First-principles data

Si0.5Ge0.5(100)-(2×1), with one H on each dimer atom, reaction Si-H* + TiCl4 → Si-TiCl3* + HCl (ligand exchange on a hydrogen-ended surface), 1.22 nm² cell; r2SCAN+rVV10 (remark: one random arrangement of the alloy); length of the new Ti-Si bond in the product: 2.52 Å